Calculations on yttrium iridium oxide (Y$_3$IrO$_6$) (space group R$\bar{3}$) with HSE yield a theoretical E$_{gap}$ of 3.85 eV.
Calculations on a (1 1 0)-oriented surface of CsCl-type MnHg (space group Pm$\bar{3}$m) with r²SCAN yield an E$_{surf}$ of 0.87 J m-2.
Calculations on RbTbTe2 (space group R-3m) with r²SCAN yield a r2SCAN Boltzmann-transport lattice thermal conductivity κ$_l$ along the best-conducting direction at room temperature of 2.66 W m-1 K-1 and a κ$_L$(isotopically pure)/κ$_L$(natural) − 1 (r2SCAN, 300 K) of 0.97 %.
Calculations on sodium beryllium arsenide (NaBeAs) (space group P6$_3$/mmc) with MPB, on r²SCAN with the gap of HSE06 yield a min. pitch of two adjacent waveguides operating at 1550 nm of 1349 nm.
With GGA-PBEsol, we obtain for zirconium nickel antimonide (Zr$_3$Ni$_3$Sb$_4$) (space group I$\bar{4}$3d) a formation energy of -0.73 eV/atom.
Calculations on CoSeO4·H2O (space group C2/c) with HSE yield a theoretical smallest valence-to-conduction band separation at the same k-point of 4.31 eV.
With r²SCAN, we obtain for Dy$_6$Ni$_2$Ga intermetallic (space group Immm) a shear modulus of elasticity of 25 GPa and a Young's modulus E of 66 GPa.
Calculations on Ag$_2$CdSiTe$_4$ (space group I$\bar{4}$2m) (temperature: 300) with Boltzmann equation in PBEsol yield a PBEsol-BTE ⟨κ$_{lat}$⟩ at room temperature of 1.21 W m-1 K-1, a lattice thermal conductivity along the least conductive direction at room temperature (BTE, PBEsol) of 1.10 W m-1 K-1, a lattice thermal conductivity anisotropy κ$_{max}$/κ$_{min}$ at room temperature (PBEsol, BTE) of 1.15, an average fractional linewidth Γ/ω at room temperature from the phonon BTE with PBEsol force constants of 4.01 % and a relative contribution of phonon coherences to the lattice thermal conductivity at room temperature (BTE, PBEsol) of 7.09 %.
Calculations on MgGeAs$_2$ (space group I$\bar{4}$2d) (temperature: 300, mass of: Mg, mass: 107.9) with Boltzmann equation in r²SCAN, with Mg's mass set to 107.9 yield a relative coherence contribution to the lattice thermal conductivity at room temperature (BTE, r2SCAN, one element's mass changed) of 0.97 %, a Γ$_{4ph}$/Γ$_{total}$ of heat-carrying phonons at room temperature (r2SCAN, BTE, mass of one element changed) of 9.0 %, a phonon MFP at 50% κ$_L$ accumulation at room temperature from the r2SCAN BTE with the atomic mass of one element modified of 215.5 nm, an a-axis lattice thermal conductivity κ$_{lat}$ at room temperature with mass substitution on one element (r2SCAN, phonon BTE) of 10.37 W m-1 K-1, a b-axis lattice thermal conductivity at room temperature (BTE, r2SCAN) with the atomic mass of one element changed of 10.37 W m-1 K-1 and a κ$_{ph}$ ∥ c (300 K, phonon BTE, DFT-r2SCAN, modified mass for one element) of 10.64 W m-1 K-1.
With HSE, we obtain for silver indium fluoride (Ag$_6$InF$_{12}$) (space group R$\bar{3}$) a theoretical E$_{gap}$ of 0.34 eV.
Calculations on Zr$_2$TcRu intermetallic (space group Fm$\bar{3}$m) with isotropic Eliashberg theory in PBEsol yield an isotropic Migdal–Eliashberg critical temperature of 0.0 K.
With r²SCAN, we obtain for tantalum gallium carbide (Ta$_4$Ga$_2$C) (space group C2/m) a bulk modulus of 194 GPa.